Formula & Space group & Method & Shear modulus [GPa] & Young's modulus [GPa] \\
\hline
Co$_2$Ir$_3$ & R$\bar{3}$m & r²SCAN & 184 & 458 \\
ordered AuIn$_{0.5}$Al$_{1.5}$ & R$\bar{3}$m & r²SCAN & 39 & 104 \\
Y$_2$Mg$_2$B$_2$N$_5$Cl & R$\bar{3}$m & r²SCAN & 40 & 105 \\
Co$_3$NiCu$_8$ & P3m1 & r²SCAN & 67 & 179 \\